At the r²SCAN level, the Si-Cl pair (Si on Mo's site and Cl on Mo's site) in Mo [Im-3m] (108-site supercell) (remark: this method missed its lab check on indium's pairs in Cu and Ag; may not be converged with the k-mesh) shows a maximum binding energy among the configurations examined (attraction positive) of 0.052 eV.